Calculated properties

At the r²SCAN+rVV10 level, a free-standing (111) film of 3 cation layers cut from non-polar orthorhombic (Pbcn) HfO2 (indexed on a 4.9 × 5.7 × 5.2 Å cell, bare) (remark: the same calculation in HSE06 missed its lab check; it may have no barrier to the lower form; only metastable; the k-mesh can miss a band edge) shows an ionisation energy (from the bulk band edge, mean of both faces) of 7.85 eV. At the one-shot HSE06 on r²SCAN+rVV10 orbitals and geometries level, a free-standing (111) film of 5 cation layers cut from polar orthorhombic (Pca21) Hf0.5Zr0.5O2 (polar axis c, Hf and Zr in alternate planes, with 3 NH3 taken up on each face per 45 Å² cell) (remark: this method missed its lab check; sensitive to the arrangement of H; the k-mesh can miss a band edge) shows an ionisation energy (from the bulk band edge, polarization's positive face) of 4.68 eV and an ionisation energy (from the bulk band edge, polarization's negative face) of 6.02 eV. At the HSE06 on r²SCAN+rVV10 geometries level, a free-standing (011) film of 8 cation layers cut from polar orthorhombic (Pca21) ZrO2 (polar axis c, with 2 × (OH⁻ added on the positive face and H⁺ added on the negative face) per 38 Å² cell) (remark: this method missed its lab check; sensitive to the arrangement of H; the k-mesh can miss a band edge) shows an ionisation energy (from the bulk band edge, polarization's positive face) of 6.49 eV and an ionisation energy (from the bulk band edge, polarization's negative face) of 5.87 eV.